First-principles data

rev-vdW-DF2 gives CHCHCHCHCCHCH/Rh(100) a shortest adsorbate-to-substrate C–Rh bond distance of 2.00 Å and a r_max(C–C), adsorbate-internal bonds of 1.46 Å.